Computed values

cubic MoCoSi in F-43m, neutral Si-on-Mo antisite (Si_Mo), 24-site supercell, all Δμ = 0 relative to the elemental phases | MACE-MPA-0 (machine-learned potential) | ΔEf: -0.12 eV
tetragonal MgPbO2 in P4/nmm, neutral Mg-on-Pb antisite (Mg_Pb), 32-site supercell, all Δμ = 0 relative to the elemental phases | DFT (r2SCAN) (remark: doubtful: it includes the strain energy of another functional's geometry) | ΔEf: -2.12 eV
cubic Mg4SnSiO8 in F-43m, neutral interstitial H atom (H_i), 28-site supercell, all Δμ = 0 relative to the elemental phases | MACE-MPA-0+D3(BJ) (machine-learned potential) | ΔEf: 0.58 eV
ZnCdRh4O8 in F-43m, neutral Rh vacancy, 28-atom cell, from the pure elements | DFT-PBEsol (remark: doubtful) | ΔEf: 1.23 eV
cubic CoNi3Si8 in Pm-3m, neutral vacancy on the Ni sublattice (V_Ni), 24-site supercell, all Δμ = 0 relative to the elemental phases | DFT-PBE | ΔEf: 2.51 eV
SiGe in C2/m, neutral Si vacancy (site 2 of 3), 36-atom cell, Si-rich | SevenNet-0 (machine-learned potential) | ΔEf: 2.14 eV
rhombohedral PtAuIn4 in R-3m, neutral Au-on-Pt antisite (Au_Pt), 24-site supercell, all Δμ = 0 relative to the elemental phases | DFT-PBEsol | ΔEf: 0.73 eV
rhombohedral ordered Cd0.6Hg0.4S in R3m, neutral vacancy on the Cd sublattice (V_Cd) (site 3 of 3), 30-site supercell, all Δμ = 0 relative to the elemental phases | DFT (r2SCAN) | ΔEf: 4.22 eV
cubic Sr3AsCl3 in Pm-3m, neutral interstitial H atom (H_i), 28-site supercell, all Δμ = 0 relative to the elemental phases | PET-OMat-S (machine-learned potential) | ΔEf: 1.11 eV
Ge2TeSSe2, neutral S-on-Ge antisite (S_Ge) (next to 2 S and 4 Se) in a sheet, 36-site supercell, all Δμ = 0 relative to the elemental phases | DFT (r2SCAN) | ΔEf: 1.88 eV
Li2CuS2 in P-4m2, neutral Cu-on-Li antisite (site 1 of 2), under -1.5% of biaxial strain in the (001) plane (on the ordered crystal's own axes), 30-atom cell, from the pure elements | SevenNet-l3i5 (machine-learned potential) | ΔEf: 1.44 eV
trigonal NbWMo in P3m1, neutral vacancy on the W sublattice (V_W), 27-site supercell, all Δμ = 0 relative to the elemental phases | TPSS (remark: doubtful: it includes the strain energy of another functional's geometry) | ΔEf: 4.27 eV